Relaxed structures from a DFT study of interstitial C near the interface of SiO2 on the polar faces of 4H-SiC (model 3)

They can include metastable forms and reference structures, such as a clean host or a free molecule. Learned potentials proposed many of the starting structures, and made any amorphous part.

A periodic cell (C92H8O62Si119, charge -2), relaxed in r2SCAN:
281
Lattice="11.0972 0 0 -0.4268 11.089 0 -0.2774 0.1456 26.3739" pbc="T T T"
C 4.123 4.493 0.588
C 3.273 7.477 0.558
C 0.034 0.054 0.738
C 8.03 0.786 0.671
C 5.028 1.522 0.692
C 1.952 2.185 0.732
C 10.126 3.011 0.729
C 7.136 3.762 0.672
C 1.149 5.225 0.735
C 6.309 6.705 0.74
C 5.503 9.639 0.661
C 9.299 5.968 0.789
C 0.329 8.178 0.774
C 8.503 8.985 0.805
C 2.413 10.409 0.813
Si 3.709 2.747 1.23
Si 9.775 1.262 1.292
Si 6.734 2.023 1.315
Si 0.725 3.501 1.338
Si 8.852 4.244 1.329
Si 5.848 4.98 1.3
Si 2.862 5.738 1.259
Si 8.025 7.204 1.338
Si 5.006 7.934 1.293
Si 4.178 10.88 1.281
Si -0.103 6.468 1.377
Si 2.032 8.657 1.363
Si 10.22 9.445 1.411
Si 7.166 10.179 1.373
Si 1.632 0.542 1.617
C 9.729 1.276 3.208
C 6.724 2.019 3.197
C 3.723 2.759 3.154
C 0.743 3.506 3.22
C 8.853 4.239 3.215
C 5.856 4.974 3.183
C 2.885 5.725 3.16
C 8.004 7.211 3.214
C 5.006 7.933 3.183
C 2.051 8.665 3.212
C 7.144 10.163 3.23
C 4.161 10.884 3.192
C -0.097 6.475 3.252
C 10.131 9.423 3.256
C 1.626 0.544 3.388
Si 6.283 0.291 3.846
Si 8.441 2.508 3.842
Si 5.431 3.252 3.813
Si 2.456 3.999 3.819
Si 7.571 5.476 3.832
Si 4.578 6.209 3.82
Si 6.715 8.428 3.839
Si 3.723 9.156 3.846
Si 3.325 1.04 3.878
Si 0.322 1.788 3.926
Si 10.568 4.755 3.862
Si 1.618 6.964 3.876
Si 9.715 7.711 3.89
Si 8.865 10.65 3.893
Si 0.694 9.864 4.014
C 6.238 0.301 5.739
C 8.419 2.52 5.737
C 5.437 3.254 5.716
C 2.476 3.961 5.729
C 7.554 5.459 5.729
C 4.598 6.198 5.724
C 6.703 8.416 5.734
C 0.763 9.156 5.695
C 0.278 10.576 5.727
C 3.32 1.056 5.773
C 0.261 1.973 5.79
C 10.548 4.814 5.753
C 1.674 6.799 5.759
C 9.62 7.684 5.76
C 3.774 9.146 5.753
C 8.722 10.66 5.758
Si 6.713 2.018 6.337
Si 8.861 4.252 6.342
Si 5.867 4.971 6.341
Si 1.563 0.795 6.442
Si 9.708 1.269 6.359
Si 3.75 2.759 6.362
Si 0.731 3.616 6.38
Si 2.922 5.646 6.371
Si -0.101 6.545 6.358
Si 7.973 7.185 6.353
Si 5.028 7.92 6.362
Si 2.153 8.479 6.435
Si 10.114 9.446 6.369
Si 7.086 10.153 6.357
Si 4.128 10.882 6.375
C 6.722 2.019 8.232
C 8.876 4.255 8.236
C 5.87 4.983 8.24
C 1.623 0.602 8.333
C 9.717 1.287 8.251
C 3.744 2.778 8.258
C 0.768 3.545 8.285
C 2.903 5.715 8.28
C -0.083 6.495 8.269
C 8.01 7.202 8.252
C 5.02 7.925 8.266
C 2.075 8.662 8.327
C 10.151 9.428 8.289
C 7.143 10.139 8.26
C 4.163 10.891 8.266
Si 8.013 0.78 8.846
Si 7.165 3.753 8.828
Si 10.997 0.063 8.888
Si 5.007 1.535 8.865
Si 2.05 2.313 8.936
Si 10.154 3.01 8.859
Si 4.166 4.487 8.893
Si 1.187 5.262 8.906
Si 9.31 5.992 8.863
Si 6.317 6.711 8.867
Si 3.328 7.43 8.938
Si 0.338 8.214 8.903
Si 8.454 8.923 8.893
Si 5.443 9.654 8.88
Si 2.461 10.41 8.898
C 8.007 0.774 10.732
C 7.169 3.758 10.703
C -0.107 0.075 10.833
C 5 1.538 10.762
C 2.054 2.309 10.849
C 10.156 3.001 10.753
C 4.157 4.492 10.796
C 1.183 5.257 10.821
C 9.326 5.991 10.763
C 6.325 6.717 10.756
C 8.46 8.912 10.828
C 5.444 9.652 10.777
C 2.458 10.413 10.812
C 3.313 7.43 10.854
C 0.344 8.221 10.859
Si 6.729 2.025 11.278
Si 8.889 4.255 11.302
Si 5.885 4.989 11.31
Si 1.609 0.569 11.429
Si 9.676 1.297 11.41
Si 0.745 3.531 11.412
Si 8.033 7.168 11.425
Si 5.032 7.922 11.396
Si 7.16 10.142 11.377
Si 4.172 10.894 11.387
Si 3.77 2.786 11.472
Si 2.88 5.705 11.478
Si -0.079 6.495 11.452
Si 2.054 8.703 11.483
Si 10.158 9.448 11.494
C 6.724 2.007 13.097
C 8.914 4.266 13.134
C 5.866 4.996 13.134
C 1.613 0.599 13.326
C 0.715 3.531 13.303
C 5.038 7.892 13.278
C 7.147 10.121 13.265
C 4.195 10.892 13.281
C 9.62 1.31 13.351
C -0.056 6.501 13.386
C 8.037 7.122 13.367
C 2.087 8.731 13.438
C 3.802 2.791 13.465
C 2.873 5.684 13.452
C 10.16 9.472 13.479
Si 6.329 0.343 13.769
Si 0.245 1.804 13.839
Si 6.751 8.364 13.845
Si 3.366 1.033 13.919
Si 8.294 2.663 13.855
Si 5.657 3.309 13.896
Si 10.521 4.774 13.883
Si 7.547 5.278 13.883
Si 4.641 6.15 13.865
Si 2.395 3.924 14.048
Si 1.654 7.005 14.035
Si 9.723 7.697 14.014
Si 3.86 9.17 13.965
Si 8.786 10.673 13.992
Si 0.81 10.002 14.063
C 7.178 3.737 15.115
O 6.443 0.56 15.393
O 3.426 0.853 15.549
O 0.097 1.867 15.458
O 10.226 4.843 15.525
O 4.861 5.955 15.485
H 9.71 7.664 15.5
O 6.716 8.267 15.478
O 4.228 9.15 15.609
O 8.463 10.693 15.637
O 2.054 3.644 15.693
O 1.767 7.193 15.684
O 1.013 10.248 15.721
H 7.189 3.728 16.2
Si 7.112 11.111 16.448
Si 1.016 2.648 16.523
Si 5.556 8.756 16.495
Si 2.399 0.172 16.591
Si 10.523 4.883 17.106
Si 4.721 6.059 17.076
Si 1.869 6.754 17.233
O 1.704 1.447 17.348
O 6.306 9.961 17.288
O 7.908 1.209 17.468
O -0.001 3.424 17.52
O 0.606 5.858 17.534
O 3.189 5.882 17.507
O 5.224 7.543 17.519
O 5.522 4.869 17.802
O 2.729 10.532 17.809
O 9.33 5.494 18.026
O 1.831 7.859 18.417
Si 7.606 1.668 18.964
O 7.048 3.184 19.02
Si 5.732 4.105 19.206
Si 9.636 6.264 19.448
O 10.513 7.648 19.429
Si 2.592 10.527 19.42
O 4.475 3.17 19.62
O 6.528 0.685 19.689
Si 0.918 8.217 19.719
O 9 1.602 19.786
O 1.166 9.83 19.837
O 3.845 9.613 19.913
O 8.185 6.667 20.015
O 3.075 0.935 20.056
O 5.979 5.22 20.346
O 10.433 5.167 20.354
O 5.9 7.876 20.508
Si 3.85 2.18 20.756
Si 6.78 6.551 20.797
Si 4.787 8.93 21.039
O 1.367 7.62 21.165
Si 6.28 0.604 21.305
Si 9.058 1.686 21.396
O 5.026 1.547 21.673
O 2.913 3.048 21.733
O 5.585 10.161 21.748
O 9.42 3.187 21.825
Si 10.362 4.494 21.824
O 10.123 0.648 22.001
O 7.601 1.246 21.979
O 3.824 8.112 22.028
O 2.792 5.69 22.071
Si 2.475 7.267 22.299
O 0.698 4.137 22.446
O 7.109 6.378 22.371
Si 2.303 4.249 22.626
O 9.646 5.575 22.762
O 8.734 9.632 23.241
Si 8.258 5.992 23.439
Si 9.496 11.051 23.453
O 2.016 7.593 23.845
O -0.131 11.024 24.109
O 2.727 4.176 24.193
O 8.659 7.281 24.3
O 9.014 0.838 24.444
Si 8.041 8.743 24.413
O 7.789 4.883 24.479
O 6.434 8.613 24.483
O 5.296 4.146 24.59
O 7.129 2.42 24.658
O 4.073 6.399 24.716
O 3.958 9.106 24.658
O 5.962 11.095 24.653
Si 3.93 4.822 25.109
Si 3.172 7.726 25.051
Si 7.587 0.986 25.203
Si 6.764 3.869 25.204
Si 5.378 9.669 25.19
Si 0.816 0.402 25.568
O 1.347 1.982 25.676
O 8.507 9.454 25.77
O 1.749 10.566 25.757
H 4.76 1.648 25.968
H 9.881 3.176 26.005
H 0.812 5.373 26.01
H 6.046 6.844 26.019
H 9.069 6.122 26.075
H 0.04 8.331 26.051

A periodic cell (C92H8O62Si119, charge -1, net moment 1 μB), relaxed in r2SCAN:
281
Lattice="11.0972 0 0 -0.4268 11.089 0 -0.2774 0.1456 26.3739" pbc="T T T"
C 4.163 4.454 0.516
C 3.275 7.473 0.544
C 0.043 0.049 0.736
C 8.041 0.774 0.665
C 5.045 1.5 0.684
C 1.965 2.18 0.738
C 10.137 3.005 0.724
C 7.154 3.749 0.654
C 1.152 5.211 0.685
C 6.309 6.697 0.745
C 0.327 8.175 0.745
C 5.512 9.627 0.664
C 9.285 5.956 0.76
C 8.511 8.974 0.816
C 2.423 10.408 0.811
Si 3.733 2.733 1.204
Si 2.9 5.689 1.156
Si 9.78 1.259 1.273
Si 6.748 2.014 1.3
Si 0.735 3.5 1.328
Si 8.861 4.236 1.321
Si 5.862 4.961 1.281
Si -0.117 6.455 1.315
Si 8.025 7.193 1.337
Si 5.003 7.923 1.291
Si 2.023 8.659 1.331
Si 4.193 10.866 1.282
Si 10.233 9.441 1.402
Si 7.174 10.171 1.367
Si 1.634 0.538 1.61
C 2.969 5.643 2.999
C 3.741 2.734 3.137
C 9.735 1.276 3.196
C 6.74 2.007 3.189
C 0.757 3.509 3.221
C 8.879 4.237 3.214
C 5.883 4.957 3.17
C -0.108 6.477 3.187
C 8.008 7.211 3.219
C 4.995 7.926 3.189
C 2.016 8.658 3.207
C 7.16 10.153 3.237
C 4.165 10.857 3.197
C 10.168 9.43 3.281
C 1.615 0.543 3.399
Si 1.694 6.839 3.657
Si 6.293 0.283 3.842
Si 8.45 2.514 3.831
Si 5.448 3.24 3.803
Si 2.481 3.994 3.796
Si 7.589 5.464 3.826
Si 4.586 6.188 3.798
Si 6.704 8.421 3.842
Si 3.35 1.03 3.872
Si 0.318 1.807 3.899
Si 10.603 4.776 3.863
Si 9.722 7.698 3.869
Si 3.7 9.123 3.865
Si 0.763 9.877 3.942
Si 8.873 10.655 3.87
C 1.998 6.531 5.316
C 6.288 0.288 5.741
C 8.44 2.522 5.735
C 5.468 3.23 5.713
C 2.532 3.877 5.713
C 7.612 5.468 5.729
C 4.712 6.153 5.708
C 6.655 8.439 5.739
C 3.336 1.007 5.766
C 0.306 1.849 5.781
C 10.584 4.797 5.769
C 9.578 7.754 5.764
C 3.683 9.152 5.773
C 0.697 10.031 5.82
C 8.838 10.675 5.765
C 1.183 7.37 6.081
Si 6.733 2.011 6.346
Si 5.933 4.946 6.345
Si 3.052 5.566 6.302
Si 1.588 0.628 6.403
Si 9.711 1.306 6.379
Si 3.78 2.706 6.365
Si 0.785 3.566 6.369
Si 8.883 4.251 6.358
Si 7.927 7.217 6.365
Si 4.964 7.905 6.359
Si 10.104 9.45 6.406
Si 7.133 10.148 6.366
Si 4.163 10.87 6.384
Si -0.313 6.534 6.484
Si 1.971 8.88 6.524
C 6.718 2.02 8.238
C 5.863 4.98 8.242
C 2.869 5.738 8.218
C 1.595 0.588 8.312
C 9.709 1.294 8.264
C 3.737 2.771 8.257
C 0.757 3.536 8.271
C 8.859 4.254 8.252
C 7.978 7.209 8.264
C 4.986 7.935 8.26
C 10.124 9.437 8.31
C 7.14 10.146 8.263
C 4.154 10.901 8.279
C -0.165 6.487 8.363
C 2.019 8.751 8.393
Si 7.149 3.752 8.845
Si 10.98 0.075 8.934
Si 8.001 0.787 8.866
Si 5.003 1.542 8.881
Si 2.033 2.309 8.921
Si 10.142 3.019 8.876
Si 4.141 4.499 8.876
Si 1.159 5.263 8.892
Si 9.249 5.982 8.928
Si 6.28 6.716 8.873
Si 3.281 7.457 8.906
Si 8.422 8.922 8.925
Si 5.427 9.66 8.887
Si 0.302 8.22 8.973
Si 2.451 10.453 8.968
C 7.99 0.779 10.745
C 7.147 3.76 10.714
C 4.985 1.547 10.771
C 2.031 2.309 10.838
C 10.135 3.008 10.765
C 4.128 4.504 10.78
C 1.16 5.262 10.812
C 9.279 5.991 10.808
C 6.293 6.725 10.759
C 3.276 7.446 10.834
C 8.436 8.914 10.849
C 5.424 9.66 10.781
C 10.97 0.08 10.855
C 0.312 8.229 10.893
C 2.443 10.442 10.855
Si 6.71 2.03 11.297
Si 8.86 4.253 11.331
Si 5.856 4.995 11.313
Si 9.654 1.306 11.435
Si 0.726 3.537 11.416
Si 5 7.93 11.397
Si 7.137 10.148 11.397
Si 4.161 10.908 11.412
Si 1.589 0.585 11.459
Si 3.747 2.795 11.47
Si 2.853 5.717 11.474
Si -0.109 6.493 11.472
Si 7.995 7.171 11.457
Si 2.031 8.716 11.501
Si 10.129 9.453 11.529
C 6.702 2.012 13.111
C 5.84 5 13.134
C 8.89 4.265 13.156
C 1.588 0.61 13.344
C 0.694 3.536 13.304
C 5.009 7.899 13.278
C 7.123 10.126 13.278
C 4.179 10.901 13.298
C 9.597 1.315 13.368
C 2.85 5.692 13.445
C -0.079 6.502 13.399
C 8.006 7.128 13.388
C 2.065 8.739 13.445
C 3.777 2.799 13.459
C 10.137 9.477 13.497
Si 6.31 0.35 13.79
Si 3.346 1.044 13.929
Si 0.222 1.814 13.857
Si 8.268 2.667 13.88
Si 5.631 3.316 13.902
Si 10.499 4.775 13.898
Si 7.519 5.28 13.897
Si 4.616 6.156 13.869
Si 6.72 8.37 13.861
Si 1.635 7.01 14.043
Si 9.699 7.699 14.032
Si 3.837 9.178 13.978
Si 8.763 10.676 14.011
Si 2.373 3.932 14.051
Si 0.789 10.01 14.079
C 7.143 3.744 15.127
O 6.433 0.57 15.41
O 0.073 1.883 15.473
O 10.204 4.838 15.533
O 4.84 5.964 15.485
H 9.69 7.665 15.516
O 6.682 8.276 15.49
O 3.41 0.868 15.555
O 4.203 9.162 15.616
O 2.037 3.65 15.692
O 1.764 7.199 15.686
O 0.999 10.257 15.73
O 8.444 10.685 15.651
H 7.147 3.741 16.213
Si 1.003 2.658 16.536
Si 5.526 8.766 16.512
Si 7.098 11.113 16.468
Si 2.388 0.18 16.601
Si 10.505 4.889 17.115
Si 4.703 6.062 17.08
Si 1.86 6.755 17.236
O 6.281 9.969 17.303
O 1.692 1.454 17.355
O 7.916 1.211 17.474
O -0.007 3.436 17.534
O 0.583 5.875 17.523
O 3.172 5.867 17.505
O 5.188 7.551 17.526
O 5.523 4.883 17.797
O 2.726 10.531 17.805
O 9.311 5.504 18.028
O 1.831 7.858 18.419
Si 7.617 1.683 18.967
O 7.063 3.201 19.008
Si 5.741 4.111 19.198
O 10.509 7.653 19.43
Si 2.601 10.521 19.417
Si 9.635 6.267 19.451
O 4.491 3.161 19.596
O 6.539 0.702 19.692
Si 0.915 8.22 19.719
O 9.01 1.621 19.791
O 1.174 9.83 19.84
O 3.859 9.609 19.899
O 3.091 0.929 20.047
O 8.19 6.663 20.038
O 5.978 5.22 20.347
O 10.447 5.157 20.331
O 5.907 7.873 20.529
Si 3.863 2.179 20.734
Si 6.782 6.543 20.811
Si 4.795 8.937 21.038
O 1.36 7.619 21.164
Si 6.288 0.616 21.306
Si 9.066 1.697 21.4
O 5.034 1.56 21.671
O 2.914 3.056 21.69
O 5.589 10.172 21.747
O 9.437 3.194 21.84
Si 10.381 4.501 21.808
O 10.128 0.649 22.001
O 7.611 1.252 21.986
O 3.818 8.134 22.029
O 2.811 5.701 22.057
Si 2.478 7.274 22.287
O 0.715 4.15 22.439
O 7.11 6.354 22.388
Si 2.322 4.253 22.591
O 9.674 5.605 22.729
O 8.746 9.625 23.253
Si 8.288 5.982 23.427
Si 9.506 11.047 23.446
O 2.02 7.594 23.839
O -0.12 11.02 24.105
O 2.776 4.155 24.151
O 8.67 7.267 24.306
Si 8.058 8.73 24.42
O 9.034 0.828 24.455
O 5.368 4.193 24.522
O 7.878 4.844 24.468
O 6.452 8.599 24.502
O 7.127 2.399 24.653
O 4.084 6.404 24.707
O 3.969 9.109 24.655
O 5.977 11.08 24.653
Si 3.98 4.811 25.049
Si 3.179 7.728 25.03
Si 7.599 0.973 25.194
Si 6.807 3.866 25.176
Si 5.391 9.658 25.187
Si 0.826 0.405 25.556
O 1.344 1.987 25.686
O 8.531 9.434 25.785
O 1.767 10.587 25.756
H 4.783 1.614 25.96
H 9.892 3.177 25.999
H 0.779 5.324 25.963
H 9.005 6.098 26.047
H 6.047 6.849 26.023
H 0.033 8.357 26.022

A periodic cell (C92H8O62Si119, charge -1, net moment 1 μB), relaxed in r2SCAN:
281
Lattice="11.0972 0 0 -0.4268 11.089 0 -0.2774 0.1456 26.3739" pbc="T T T"
C 3.312 7.447 0.516
C 4.142 4.481 0.584
C 0.041 0.057 0.712
C 8.04 0.781 0.663
C 5.039 1.513 0.688
C 1.965 2.186 0.724
C 10.138 3.01 0.723
C 7.148 3.752 0.668
C 1.167 5.219 0.732
C 6.337 6.694 0.741
C 0.337 8.17 0.737
C 5.515 9.633 0.654
C 9.314 5.961 0.782
C 8.513 8.979 0.793
C 2.421 10.404 0.8
Si 3.724 2.737 1.225
Si 2.886 5.722 1.246
Si 9.78 1.262 1.272
Si 6.744 2.016 1.306
Si 0.736 3.498 1.331
Si 8.862 4.24 1.318
Si 5.866 4.97 1.296
Si 8.049 7.2 1.337
Si 5.032 7.921 1.277
Si 2.067 8.621 1.267
Si 4.189 10.872 1.272
Si -0.089 6.462 1.358
Si 10.229 9.448 1.369
Si 7.177 10.175 1.361
Si 1.627 0.547 1.594
C 2.127 8.579 3.098
C 9.726 1.284 3.199
C 6.728 2.013 3.192
C 3.724 2.733 3.157
C 0.752 3.504 3.22
C 8.865 4.239 3.21
C 5.877 4.965 3.183
C 2.911 5.7 3.155
C -0.081 6.472 3.242
C 8.048 7.22 3.224
C 5.041 7.918 3.173
C 10.178 9.446 3.233
C 7.162 10.16 3.228
C 4.162 10.872 3.188
C 1.594 0.536 3.378
Si 6.287 0.289 3.841
Si 8.437 2.514 3.833
Si 5.435 3.242 3.81
Si 2.471 3.983 3.815
Si 7.593 5.481 3.829
Si 4.602 6.199 3.815
Si 1.642 6.93 3.842
Si 6.743 8.423 3.835
Si 3.756 9.139 3.83
Si 0.861 9.784 3.761
Si 3.312 1.01 3.888
Si 0.309 1.796 3.904
Si 10.575 4.754 3.854
Si 9.768 7.736 3.883
Si 8.88 10.658 3.864
C 1.127 9.467 5.423
C 6.236 0.306 5.736
C 8.409 2.542 5.734
C 5.434 3.25 5.715
C 2.475 3.96 5.726
C 10.56 4.811 5.75
C 7.586 5.487 5.73
C 4.618 6.19 5.72
C 1.689 6.821 5.742
C 6.759 8.42 5.735
C 3.863 9.108 5.736
C 3.28 1.028 5.783
C 0.254 1.936 5.78
C 9.733 7.756 5.784
C 8.724 10.709 5.755
C 0.307 10.364 6.109
Si 6.704 2.022 6.344
Si 5.882 4.972 6.343
Si 9.678 1.321 6.373
Si 3.74 2.751 6.368
Si 0.738 3.6 6.381
Si 8.866 4.267 6.351
Si 2.935 5.648 6.369
Si -0.063 6.524 6.371
Si 8.03 7.208 6.367
Si 5.085 7.898 6.365
Si 2.211 8.5 6.353
Si 7.077 10.166 6.365
Si 4.123 10.862 6.369
Si 1.54 0.786 6.495
Si 9.927 9.491 6.499
C 6.711 2.022 8.235
C 8.87 4.26 8.241
C 5.867 4.984 8.238
C 9.703 1.295 8.261
C 3.732 2.78 8.261
C 0.758 3.547 8.285
C 2.893 5.72 8.272
C -0.088 6.497 8.274
C 8.007 7.207 8.262
C 5.016 7.926 8.265
C 2.03 8.682 8.259
C 7.127 10.145 8.268
C 4.144 10.891 8.261
C 1.597 0.627 8.377
C 10.079 9.428 8.38
Si 7.155 3.756 8.837
Si 10.97 0.079 8.948
Si 7.994 0.786 8.864
Si 4.993 1.536 8.871
Si 10.144 3.019 8.876
Si 4.159 4.492 8.894
Si 1.18 5.264 8.914
Si 9.301 5.993 8.88
Si 6.307 6.708 8.875
Si 3.303 7.444 8.914
Si 0.315 8.217 8.924
Si 5.423 9.659 8.886
Si 2.438 10.418 8.896
Si 2.041 2.33 8.963
Si 8.401 8.915 8.962
C 7.99 0.776 10.745
C 7.155 3.761 10.707
C 4.982 1.542 10.764
C 10.142 3.006 10.764
C 4.143 4.499 10.794
C 1.168 5.261 10.822
C 9.31 5.996 10.774
C 6.309 6.719 10.76
C 3.288 7.444 10.834
C 5.424 9.657 10.778
C 2.437 10.416 10.808
C 10.966 0.083 10.863
C 2.04 2.32 10.866
C 0.325 8.227 10.864
C 8.424 8.91 10.871
Si 6.71 2.029 11.29
Si 8.872 4.258 11.316
Si 5.869 4.992 11.318
Si 1.594 0.576 11.444
Si 9.653 1.306 11.437
Si 0.729 3.538 11.429
Si 5.012 7.927 11.395
Si 7.132 10.149 11.404
Si 4.152 10.899 11.392
Si 3.756 2.794 11.484
Si 2.865 5.715 11.477
Si -0.095 6.498 11.465
Si 8.01 7.164 11.453
Si 2.036 8.71 11.489
Si 10.133 9.45 11.52
C 6.705 2.012 13.105
C 8.895 4.269 13.143
C 5.849 4.999 13.138
C 1.596 0.604 13.334
C 0.697 3.537 13.312
C 5.017 7.895 13.275
C 7.122 10.127 13.281
C 4.175 10.897 13.282
C 9.6 1.316 13.368
C 2.857 5.691 13.446
C -0.074 6.505 13.393
C 8.016 7.121 13.385
C 2.069 8.736 13.435
C 3.786 2.797 13.468
C 10.141 9.475 13.493
Si 6.306 0.349 13.782
Si 3.349 1.039 13.927
Si 0.229 1.81 13.852
Si 8.273 2.669 13.87
Si 5.639 3.314 13.906
Si 10.502 4.777 13.895
Si 7.527 5.279 13.898
Si 4.624 6.153 13.871
Si 6.728 8.366 13.857
Si 1.64 7.01 14.039
Si 9.705 7.699 14.03
Si 3.841 9.175 13.969
Si 8.764 10.677 14.009
Si 2.38 3.93 14.054
Si 0.794 10.007 14.074
C 7.157 3.741 15.125
O 6.419 0.568 15.402
O 0.087 1.873 15.469
O 10.201 4.841 15.53
O 4.844 5.954 15.487
H 9.696 7.664 15.514
O 6.688 8.266 15.486
O 3.413 0.859 15.553
O 4.207 9.156 15.607
O 8.438 10.693 15.648
O 2.043 3.65 15.694
O 1.764 7.203 15.681
O 1.002 10.253 15.726
H 7.165 3.732 16.21
Si 1.009 2.655 16.533
Si 5.528 8.759 16.504
Si 7.086 11.116 16.459
Si 2.39 0.176 16.6
Si 10.506 4.887 17.112
Si 4.7 6.056 17.081
Si 1.858 6.758 17.231
O 6.278 9.965 17.294
O 1.698 1.453 17.354
O 7.887 1.218 17.468
O -0.004 3.435 17.528
O 0.581 5.879 17.518
O 3.167 5.869 17.501
O 5.189 7.546 17.521
O 5.507 4.873 17.809
O 2.721 10.532 17.812
O 9.316 5.492 18.036
O 1.83 7.861 18.415
Si 7.593 1.675 18.966
O 7.036 3.19 19.026
Si 5.721 4.112 19.216
O 10.513 7.648 19.432
Si 2.59 10.526 19.424
Si 9.635 6.265 19.454
O 4.466 3.178 19.636
O 6.52 0.688 19.693
Si 0.917 8.216 19.719
O 8.993 1.605 19.777
O 1.166 9.827 19.845
O 3.845 9.611 19.909
O 8.188 6.669 20.026
O 3.079 0.931 20.061
O 5.976 5.228 20.354
O 10.435 5.167 20.358
O 5.909 7.887 20.495
Si 3.849 2.176 20.765
Si 6.779 6.56 20.797
Si 4.791 8.931 21.031
O 1.372 7.608 21.16
Si 6.279 0.603 21.308
Si 9.058 1.681 21.386
O 5.029 1.55 21.683
O 2.902 3.026 21.749
O 9.424 3.178 21.825
Si 10.359 4.489 21.824
O 5.579 10.161 21.754
O 10.131 0.642 21.982
O 7.608 1.233 21.982
O 3.835 8.097 22.018
O 2.806 5.669 22.053
Si 2.49 7.245 22.277
O 7.102 6.399 22.376
O 0.694 4.143 22.456
Si 2.299 4.24 22.623
O 9.63 5.558 22.766
O 8.76 9.621 23.23
Si 8.25 5.999 23.435
Si 9.515 11.044 23.43
O 2.05 7.555 23.836
O -0.109 11.031 24.085
O 2.721 4.182 24.196
O 8.678 7.278 24.303
O 9.039 0.813 24.444
Si 8.06 8.74 24.4
O 7.756 4.915 24.492
O 6.454 8.616 24.478
O 5.29 4.07 24.594
O 3.979 9.092 24.646
O 7.19 2.424 24.651
O 4.137 6.369 24.694
O 5.97 11.102 24.651
Si 3.223 7.69 25.012
Si 3.945 4.798 25.095
Si 7.61 0.979 25.189
Si 6.771 3.856 25.197
Si 5.394 9.668 25.175
Si 0.829 0.418 25.54
O 1.351 1.999 25.669
O 1.766 10.594 25.744
O 8.518 9.452 25.763
H 4.769 1.64 25.963
H 9.895 3.179 25.998
H 0.829 5.363 26.007
H 6.089 6.83 26.021
H 0.013 8.308 26.013
H 9.072 6.12 26.068
